Task: estimate the PBEsol + Landauer transport result for Mn at the Σ17 (410)[001] symmetric tilt grain boundary in fcc Cu (substitutional at Cu site, 3.79 solute atoms/nm²) (remark: the same calculation in r2SCAN missed its lab check on pure metals' clean boundaries; the functionals differ widely on the added resistance; what a magnetic solute adds depends strongly on the functional; may not be converged).
Answer: excess specific resistance relative to the clean boundary 0.060 fΩ m², AR 0.188 fΩ m², mean reflection coefficient for electrons 17.7 % and Landauer–Büttiker conductance per unit area 0.9376 ×10¹⁵ S/m²

Task: estimate the RPBE ΔSCF on r2SCAN+rVV10 geometries result for a surface Ru atom (bonded to O and 9 Ru, and to N of the adsorbate; 1.0 Å below the adsorbate-free surface's top heavy atom) beside intact adsorbed NH2 on Ru(0001), with a quarter layer of O in hcp hollows (2×2) (coverage 0.99 per nm²).
Answer: binding energy of the Ru 3d5/2 photoemission line (zero at the Fermi level, calibrated using one measured line) 280.17 eV and Ru 3d5/2 CLS relative to the substrate component 0.18 eV